Calculated properties

1. Cs3Co2F10 (Pm): r2SCAN+U (remark: the magnetic order is undecided) net magnetization 0.2 μ_B/atom
2. Np2Pd2In (P4/mbm): PBE net magnetization 0.0 μ_B/atom
3. GdFe3NiB4 (Pmn21): r2SCAN net magnetization 0.0 μ_B/atom
4. ZnBe2MoN4 (Pc): r2SCAN net magnetization 0.0 μ_B/atom